Compound, System, Functional, Remark, Result
"h-BN-like AlN with 25% Sc substitution on the cation sublattice, layers constrained to be planar", "clamped to the wurtzite phase's (0001) plane at +3% biaxial strain, one quasi-random Al36Sc12N48 cell", PBEsol, not checked against measurements, lattice constant a 3.323 Å; cell parameter c 4.324 Å
"wz-AlN:Zn,Zr with 8.33% Zn and 8.33% Zr as percentages of all cation sites", "(0001) film at +1% biaxial strain, one quasi-random Al40Zn4Zr4N48 cell", r2SCAN+rVV10, not checked against measurements, lattice constant a 3.196 Å; cell parameter c 4.975 Å
CaTiO3 in its perovskite form, "(001) film clamped to the lattice of SrVO3, space group P21/m, pseudocubic axes a ≤ b", PBEsol, not checked against measurements; its symmetry isn't settled, a 3.811 Å; b-axis lattice constant 3.811 Å; unit-cell edge length c 3.803 Å; volume per formula unit 55.20 Å^3; avg. ∠M–X–M (X = anion linking MX₆ octahedra) 153.9 degrees; maximum lattice angle deviation from 90° 1.1 degrees
polar orthorhombic (Pca21) Hf0.5Zr0.5O2 with Mg on 3.12% of the cation sites and compensating vacancies on 1.56% of the O sites, "(111) film at -2% biaxial strain, one quasi-random Zr16Hf15MgO63 cell", r2SCAN, not checked against measurements, lattice constant a 5.211 Å; b lattice parameter 5.024 Å; cell parameter c 5.057 Å
"h-BN-like Al0.75Sc0.25N with 8.33% Ga substitution on the cation sublattice, layers constrained to be planar", "clamped to the wurtzite phase's (0001) plane at +2% biaxial strain, one quasi-random Al32Sc12Ga4N48 cell", LDA, not checked against measurements, lattice constant a 3.268 Å; cell parameter c 4.357 Å
wurtzite ZnO containing 25 at.% calcium relative to total cations, "(0001) film at +1% biaxial strain, one quasi-random Zn36Ca12O48 cell", r2SCAN+rVV10, not checked against measurements, lattice constant a 3.404 Å; cell parameter c 5.125 Å
"zirconium-doped rocksalt AlN, dopant site fraction 18.8%, compensating cation-vacancy site fraction 6.25%", "stress-free, one quasi-random Al36Zr9N48 cell", r2SCAN+rVV10, not checked against measurements, lattice constant a 4.188 Å
Lu-doped zinc-blende Al0.75Sc0.25N (2.08% of cations replaced), "stress-free, one quasi-random Al35Sc12LuN48 cell", LDA, not checked against measurements, lattice constant a 4.472 Å